[LDA] GaScIn2N4 in R-3m: directional harmonic mean hole mass ⟨1/m_h*⟩⁻¹ = 0.446 m0
[PBE] ZnTe in F-43m, -1.5% biaxial strain in the (110) plane, other dimensions held: directional harmonic mean hole mass ⟨1/m_h*⟩⁻¹ = 0.201 m0; vs experiment: unstrained ZnTe (F-43m): hole mass = 0.6 m_e (300 K)
[PBEsol+SOC] Na3As-type Li3P: directional harmonic mean hole mass ⟨1/m_h*⟩⁻¹ = 0.749 m0
[TASK] B3 AlAs, -3% uniaxial strain along [111]: directional harmonic mean hole mass ⟨1/m_h*⟩⁻¹ = 0.306 m0
[LDA] Sc2InN3 in I4/mmm (remark: doubtful): directional harmonic mean hole mass ⟨1/m_h*⟩⁻¹ = 0.484 m0
[BLYP] ilmenite-type MgSiO3 (remark: doubtful): directional harmonic mean hole mass ⟨1/m_h*⟩⁻¹ = 2.286 m0
[GLLB-SC] rock-salt SrO in Fm-3m, +1% biaxial strain in the (111) plane (remark: doubtful): directional harmonic mean hole mass ⟨1/m_h*⟩⁻¹ = 1.212 m0
[PBEsol] GaAlN2 in P3m1: directional harmonic mean hole mass ⟨1/m_h*⟩⁻¹ = 0.672 m0, polycrystalline shear modulus in the Voigt-Reuss-Hill approximation = 112.1 GPa, Hill-averaged Young's modulus = 282.4 GPa, C11 = 361.8 GPa, C12 = 133.1 GPa
[PBE+D4] zinc-blende BeS in F-43m, at 6 GPa: directional harmonic mean hole mass ⟨1/m_h*⟩⁻¹ = 0.447 m0
[GLLB-SC] beta-KBiS2, on the lattice of TlBiS2 (remark: doubtful): directional harmonic mean hole mass ⟨1/m_h*⟩⁻¹ = 1.793 m0
[PBEsol] rock-salt MgS in Fm-3m, -1% biaxial strain in the (001) plane: directional harmonic mean hole mass ⟨1/m_h*⟩⁻¹ = 0.485 m0, energy relative to the unstrained structure = 1.971 meV per atom, average in-plane stress (tensile positive) = -1.850 GPa
[optB88-vdW] Ruddlesden-Popper Ba2SnO4 in I4/mmm, -0.8% uniaxial strain along [001] (remark: doubtful): directional harmonic mean hole mass ⟨1/m_h*⟩⁻¹ = 1.397 m0